alpha-Al2O3, Mg_Al center, chemical potentials referenced to the elemental phases / hybrid DFT (HSE06) (remark: a lower state may be missing; not checked against measurements) / defect formation enthalpy with the Fermi energy at midgap 1.08 eV / stable charge state q at midgap EF -1 e / defect formation energy ΔHD,q (q = +1, EF = EV) 4.00 eV / defect formation energy ΔHD,q (q = 0, EF = EV) 4.44 eV / defect formation energy ΔHD,q (q = -1, EF = EV) 5.13 eV
alpha-TeO2 (P41212), interstitial C, with the pure elements as reservoirs / r2SCAN with HSE06 band edges (remark: a lower state may be missing; not checked against measurements) / defect formation enthalpy with the Fermi energy at midgap 2.11 eV / stable charge state q at midgap EF 2 e